bare Ru(0001), full inhibitor layer of butyltrihydroxysilane (bound by Si(nBu)(OH)3 → SiC4H11O3* + ½ H2), 1.57 nm² cell, 5.1 molecules per nm² / RPBE//r2SCAN+rVV10 (remark: r2SCAN+rVV10 missed its lab check on layers' densities and losses) / mean per-molecule reaction energy (ΔE): 0.31 eV / reaction energy of re-inserting the least stable molecule into the layer: 1.22 eV
β-Si3N4 [P63/m], S on N's site, on the N site with 3 Si neighbours at a mean 1.73 Å, net spin 1 μB at charge 0 and 0 μB at charge -1 / DD-r2SCAN (remark: one charge is never the lowest (negative U); such values missed their lab check) / PL band width W(0 K) for electron capture by the 0 state: 0.66 eV / full width at half maximum of the emission band at 0 K for hole capture at charge -1: 0.64 eV
amorphous In-Ga-Zn oxide (In:Ga:Zn = 3:1:1), O atom (bonded to 3 In; 3.08 Å from the defect) at an O vacancy (charge +2; the missing O was bonded to 3 In; nearest metals In at 2.1 Å, In at 2.2 Å, In at 2.3 Å, In at 3.2 Å and In at 3.3 Å) / HSE06 on r2SCAN geometries (remark: such values missed their lab check; a learned potential made the glass) / ¹⁷O quadrupolar coupling constant C_Q: 6.42 MHz
Si (Fd-3m) with Al on 1.85% of the Si sites (9.2×10²⁰ cm⁻³), periodic array of neutral dopants, at the undoped r2SCAN lattice, no spin-orbit coupling / HSE06 on r2SCAN geometries (remark: not checked against measurements) / penetration of the Fermi level into the valence band: 0.286 eV / E_CBM − EF: 1.291 eV
the reaction Al(CH3)ClF* → Al(CH3)F* + Cl* on Al/Ir-terminated IrAl(110) / harmonic transition-state theory on RPBE//rev-vdW-DF2 / base-10 logarithm of the forward reaction rate constant in s⁻¹ at 200 °C: 8.7 / base-10 logarithm of the forward reaction rate constant in s⁻¹ at 300 °C: 9.4 / base-10 logarithm of the forward reaction rate constant in s⁻¹ at 400 °C: 10.0 / log10 kb (s⁻¹ per site, unit coverages) at 300 °C: 9.6 / log10 of the reactive sticking coefficient at 300 °C: 0.0
a-In-Ga-O (cation ratio In:Ga = 1:2), Ga atom (bonded to 5 O; to 4 O without the defect; 3.21 Å from the defect) at an O vacancy (charge 0; the missing O was bonded to 1 In and 2 Ga; nearest metals Ga at 1.6 Å, Ga at 1.8 Å, In at 2.2 Å, Ga at 3.2 Å and Ga at 3.5 Å) / r²SCAN (remark: not checked against measurements; a learned potential made the glass; with the core hole its sign may differ) / ΔEB(Ga 1s, initial state) with respect to the pristine-film Ga average: 0.23 eV / Ga 1s binding energy shift without final-state effects, relative to the same atom in the absence of the defect: 0.08 eV
unsupported (011) nanosheet comprising 8 cationic layers of orthorhombic Pca21-ZrO₂, c-axis polarization, 5 H₂O added to each side of the slab, in-plane cell area 38 Å² / r2SCAN+rVV10 (remark: not checked against measurements) / cation layer 7–8 spacing change vs. bulk (layer 1 at the positive polar face): 0.5 %
HfO₂ (polar orthorhombic Pca2₁) doped with Mg on 3.12% of the cation sublattice and charge-balanced by vacancies on 1.56% of O sites, (001)-oriented film, ε = -2% (biaxial), one Hf₃₁MgO₆₃ special quasirandom structure, monodomain, x1 along the long cell axis, x3 along P referenced to fluorite / GGA-PBEsol (remark: not checked against measurements) / piezoelectric tensor component e33: -0.59 C/m2 / piezoelectric tensor component e31: -0.68 C/m2 / piezoelectric tensor component e32: -1.38 C/m2 / piezoelectric tensor component e15: -0.01 C/m2 / piezoelectric tensor component e24: 0.80 C/m2
P42/nmc tetragonal Hf₀.₅Zr₀.₅O₂, Ba on 3.12% of cation sites, compensating O vacancies on 1.56% of O sites, epitaxially strained to the (001) plane of the polar phase at +3% biaxial strain, in its own lowest-energy orientation, single Zr₁₆Hf₁₅BaO₆₃ SQS / GGA-PBEsol (remark: the same calculation in r2SCAN+rVV10 missed its lab check; the tetragonal cell is distorted, and is tetragonal only on average; linear only in small fields) / mean static dielectric constant at fixed strain: 31.6 / static relative permittivity perpendicular to the film plane, strain held fixed, 4-fold axis lying in the plane: 35.7 / smallest principal static relative permittivity, strain-clamped: 23.3 / intermediate principal static dielectric constant at constant strain: 33.6 / largest principal static εr at constant strain: 38.0
O interstitial in amorphous InGaZnO₄ (cooling rate 3 K/ps), at a site where it rests at charge 0 as a peroxide ion, with O bonded to Ga at 1.98 Å, In at 2.39 Å, In at 2.48 Å, and O bonded to Zn at 2.09 Å, Zn at 2.12 Å, Ga at 2.13 Å / HISS (remark: a learned potential made the glass; not checked against measurements, and a related check on crystals missed; a single hole may be bound too weakly; one site in one model) / (0/−) level's depth below the conduction band minimum: 0.66 eV / acceptor ionization energy (0/−): 2.93 eV
electron-induced dipolar dissociation of gaseous SnHBr₂ into Br⁻ and SnHBr⁺ / B2GP-PLYP-D3(BJ)//ωB97X-D3(BJ) (remark: not checked against measurements) / thermodynamic threshold energy at 0 K: 7.59 eV
rhombohedral LiNbO₃ [#161], (011̄2) cleavage, LiNbO₃-type, cleaved between atomic layers 0.98 Å apart to give Li- and O-terminated surfaces / r²SCAN / normal traction Tn at rigid opening δ = 0.15 Å: 11.9 GPa / normal traction Tn at rigid opening δ = 0.3 Å: 17.4 GPa / normal traction Tn at rigid opening δ = 0.45 Å: 19.2 GPa / normal traction Tn at rigid opening δ = 0.49 Å: 19.2 GPa / normal traction Tn at rigid opening δ = 0.6 Å: 18.8 GPa / normal traction Tn at rigid opening δ = 0.8 Å: 16.9 GPa
a-Ga-Zn-O (cation ratio Ga:Zn = 1:5), Ga atom (neighbours O at 1.79, 1.83 and 1.93 Å; nearest metal Zn at 2.82 Å; 1.78 Å from the defect) with the most spin in its sphere at an O vacancy (charge +1; the missing O was bonded to 1 Ga and 2 Zn; nearest metals Ga at 1.8 Å, Zn at 1.8 Å, Zn at 1.8 Å, Zn at 3.1 Å and Zn at 3.4 Å) / r²SCAN (remark: not checked against measurements; a learned potential made the glass; this method's Ga and In couplings were 30 to 70% too small in two measured radicals; the isotropic part lacks core polarization; this form is never the stable one in HSE06) / isotropic ⁶⁹Ga hyperfine interaction A_iso: 997 MHz / principal hyperfine parameter Aii(⁶⁹Ga), smallest by absolute value: 950 MHz / intermediate-magnitude ⁶⁹Ga A-tensor principal component: 955 MHz / principal ⁶⁹Ga HFCC (largest in magnitude): 1086 MHz
SiClF₂ surface species on a NbSi₂(101̄2) slab with silicon termination / rev-vdW-DF2 / shortest adsorbate-to-substrate Si–Nb bond distance: 2.60 Å / shortest adsorbate-to-substrate Cl–Nb bond distance: 2.85 Å / length of the F–Si bond in the adsorbed state: 1.62 Å / length of the Si–Cl bond in the adsorbed state: 2.22 Å
tetragonal SrOs₂P₂ [#139], geometry optimized at the r²SCAN level / r2SCAN + spin-orbit coupling / ballistic-limit conductance per cross-sectional area, current crossing the (001) plane: 0.275 ×10¹⁵ S/m² / ballistic-limit conductance per cross-sectional area, current crossing the (100) plane: 0.431 ×10¹⁵ S/m² / ballistic-limit conductance per cross-sectional area, current crossing the (110) plane: 0.414 ×10¹⁵ S/m² / ballistic-limit conductance per cross-sectional area, current crossing the (101) plane: 0.419 ×10¹⁵ S/m² / ballistic-limit conductance per cross-sectional area, current crossing the (111) plane: 0.407 ×10¹⁵ S/m²
Si(110), with one H on each top Si atom, etch step (*Si)(*SiH)SiF2 + HF(g) + NH3(g) → (*Si)SiF3 + *SiH2 + NH3(g) (HF breaking the Si-Si chain bond, with NH3 as the proton's relay; once the site has reacted with 1 HF), 1.25 nm² cell / HSE06-D3(BJ)//r2SCAN+rVV10 with a CCSD(T) cluster correction (remark: r2SCAN+rVV10 missed its lab check on barriers) / activation barrier (from an intermediate): 0.82 eV / transition-state energy relative to the separated reactants: 0.15 eV / E(TS) − E(adsorbed products): 1.28 eV / max(E_later − E_earlier) over all pairs of states on the reaction pathway, desorption included: 0.96 eV
gaseous GeEtCl3⁺, doublet, cation of: trichloro(ethyl)germane / ωB97X-D3(BJ) / distance from the germanium centre to a ligand carbon atom: 2.249 Å / distance from the germanium centre to a ligand chlorine atom: 2.074 Å / minimum bond angle θ(C–Ge–Cl): 101 ° / largest C–Ge–Cl bond angle: 102 ° / bond angle ∠(Cl–Ge–Cl): 116 °
the gas-phase dissociative electron attachment e⁻ + SnH3F → SnH2F + H⁻ / B2GP-PLYP-D3(BJ)//ωB97X-D3(BJ) (remark: not checked against measurements) / thermodynamic threshold energy at 0 K: 2.60 eV
CaF2 [Fm-3m], fluorite-type structure, in tension along [100], other stresses relaxed / r²SCAN / transverse strain perpendicular to the loading direction and to [010] at 1% tensile strain: -0.2 % / transverse strain perpendicular to the loading direction and to [010] at 2.5% tensile strain: -0.5 % / transverse strain perpendicular to the loading direction and to [010] at 5% tensile strain: -1.0 % / transverse strain perpendicular to the loading direction and to [010] at 7.5% tensile strain: -1.4 % / transverse strain perpendicular to the loading direction and to [010] at 10% tensile strain: -1.8 %
Al substituting for Ru at the asymmetric 52.2° grain boundary (3 -4 0)/(2 -11 10) (Σ75) in CsCl-type RuAl, lowest arrangement found, 3.0 antisite atoms per nm² / PBEsol + Landauer transport (remark: the same calculation in r2SCAN missed its lab check on pure metals' clean boundaries; includes any change in the boundary's own structure) / solute contribution to the specific grain boundary resistance: 0.69 fΩ m²
monoclinic HfO2 [P21/c], Ti on Hf's site, neutral, 1e20 defects/cm³, averaged over directions / r2SCAN + T-matrix and Boltzmann transport (remark: this method missed its lab check; the host's anharmonic force constants fit less well than usual) / lattice thermal conductivity κL at 200 K: 19.2 W/(m K) / lattice thermal conductivity κL at 400 K: 9.04 W/(m K) / lattice thermal conductivity κL at 600 K: 6.12 W/(m K)
orthorhombic ZrSn₂ [#70], relaxed using the r2SCAN functional, a the shortest axis and c the longest / HSE / ρ₀λ product along a (constant mean free path approximation): 16.5 ×10⁻¹⁶ Ω m² / ρλ along the b axis at constant λ: 19.0 ×10⁻¹⁶ Ω m² / c-axis ρ₀λ figure of merit in the constant-mean-free-path approximation: 19.7 ×10⁻¹⁶ Ω m² / product of bulk resistivity and electron mean free path ρ0λ (constant λ, conductivity averaged over directions): 18.3 ×10⁻¹⁶ Ω m²
hydroxyl-terminated α-Al₂O₃(0001) at a bridging OH coverage of 15.3 nm⁻², O atom (in a molecule with no bond to the surface; bonded to C; accepting 2 H bonds from O) of intact adsorbed acetylacetone (enol), coverage 0.73 × 10¹⁴ cm⁻² / r2SCAN+rVV10 / interatomic distance between bonded O and C atoms: 1.26 Å / shortest accepted hydrogen-bond distance r(H···A) with O as donor: 1.50 Å / height relative to the topmost heavy atom of the surface before adsorption: 2.7 Å
O vacancy near an interface of the HfO₂/SiO₂/Si(110) stack, 2.2 Å into the amorphous SiO2 from interface 2, the first interface of SiO2 with HfO2, at a site bonded to 1 Hf + 1 Si / HSE (remark: one site in one model) / M_tot (spin) for charge state 0: 0.00 μB / shortest distance between neighboring atoms across the vacancy, Si-Hf, charge state 0: 3.13 Å
near-interface oxygen vacancy in a-Al₂O₃/a-InGaZnO₄, interface 2, depth 1.6 Å into a-InGaZnO₄, CN(In) = 2, CN(Zn) = 2 / HSE (remark: one site in one model; one charge is only metastable; the glass itself may hold the carrier; includes a wider rearrangement of the stack; not converged with the cell's size; a lower structure may be missing; this method missed its lab check) / (+2/0) charge transition level above the a-Al₂O₃ VBM: 2.65 eV / EC − Et (+2/0, a-Al₂O₃): 2.79 eV
AlSb [F-43m], 300 K, relaxation-time approximation / PBEsol (partly with r2SCAN force constants) + Boltzmann transport (3- and 4-phonon and isotope scattering) / phonon mean-free-path threshold below which 10% of heat conduction occurs: 39 nm / phonon mean-free-path threshold below which 50% of heat conduction occurs: 390 nm / phonon mean-free-path threshold below which 90% of heat conduction occurs: 4000 nm
reaction of adsorbed AlH₃ with adsorbed RhCl₃ to form adsorbed AlH₃Cl and RhCl₂ on Rh(111) / optB88-vdW//rev-vdW-DF2 (remark: this method puts whole depositions too far uphill) / reaction energy at infinite separation of the adsorbed species: -0.85 eV
polar orthorhombic (Pca21) ZrO₂ with Y on 12.5% of the cation sites and compensating vacancies on 3.12% of the O sites, with the dopants filling adjacent cation planes in turn, normal to the polar phase's b axis, zero stress, Zr₂₈Y₄O₆₂ supercell, single domain, axis 1 ∥ long axis, axis 3 ∥ P (fluorite reference) / HSE (remark: not checked against measurements; the polar phase is strongly distorted) / piezoelectric tensor component e31: -0.79 C/m2 / piezoelectric tensor component e32: -1.05 C/m2 / piezoelectric tensor component e15: -0.02 C/m2 / piezoelectric tensor component e24: 0.73 C/m2
[AlMe2(OiPr)]2 adsorbed on α-cristobalite SiO2(101) with 4.9 single silanols per nm², coverage 0.61 per nm², intact / r2SCAN+rVV10 / smallest H-acceptor separation among surface-donated O-H···O hydrogen bonds: 1.88 Å / largest Al-O bond length change upon adsorption: 0.048 Å / largest C-O bond length change upon adsorption: 0.022 Å / largest Al-C bond length change upon adsorption: -0.013 Å
amorphous In-Zn oxide (In:Zn = 1:3), In atom (bonded to 5 O; 2.58 Å from the defect) at interstitial H (charge +1; as a hydroxyl; nearest metals Zn at 2.5 Å, In at 2.6 Å, Zn at 2.6 Å, Zn at 2.6 Å and Zn at 2.6 Å) / LAK on r2SCAN geometries (remark: such values missed their lab check, which had only other elements; a learned potential made the glass) / C_Q(¹¹⁵In): 276 MHz
intermediate in the gas-phase formation of TaHI₄ and Al(CH₃)₂I from TaI₅ and AlH(CH₃)₂ via ligand exchange, singlet, both breaking and forming bonds present / ωB97X-D3(BJ) / entropy difference ΔS vs. free reactants (298 K, 1 bar): -181.4 J/(mol K) / Ta–Al bond length (additional bond between the reactants): 3.17 Å / Mayer bond order (MBO) of the additional Ta–Al bond linking the reactants: 0.19 / Hirshfeld partial charge summed over the first reactant's atoms: 0.09 e
cubic Ir₃Ge₇ [#229], geometry optimized at the r²SCAN level / LAK + Boltzmann transport with a constant mean free path (remark: not checked against measurements; its Fermi surface is small, so slight doping could change this greatly) / orbital contribution to the transverse MR ratio (3-axis avg., B·λ = 100 T·nm): 4.4 % / orbital contribution to the transverse MR ratio (3-axis avg., B·λ = 1000 T·nm): 260 % / longitudinal orbital magnetoresistance Δρ/ρ at Bℓ = 100 T nm, averaged over three axes: 0.51 % / longitudinal orbital magnetoresistance Δρ/ρ at Bℓ = 1000 T nm, averaged over three axes: 2.6 %